PBEsol run on Zr3HfO8 (C2/c) finished: total-energy difference E − E(ordered P4̄m2) = -0.171 meV per atom
PBE run on CuPt-ordered Ga₂PAs finished: total-energy difference E − E(ordered P4̄m2) = 1.880 meV per atom